Simulation summary

compound, space group, method, refractive index in the long-wavelength limit, ε_∞, 589 nm refractive index, long-wavelength refractive-index anisotropy, birefringence at a wavelength of 589 nm, direct optical absorption onset E_onset at 1 μm⁻¹ [eV]
orthorhombic Sr3In2As4, Pnnm, r²SCAN+rVV10 shifted to the HSE06 gap, 3.14, 9.83, 3.58, 0.123, 0.474, 0.90